First-principles data

With RPBE on rescaled PBEsol geometries, we obtain for the Au solute atom at the (111) surface of nickel (Ni) (Fm-3m) (vicinal (332) face without reconstruction, 11.3 Å terraces separated by close-packed B ledges (triangular microfacets), one ledge-attached Au adatom per 7.3 Å of ledge) a magnetic moment of Au of 0.0 μB.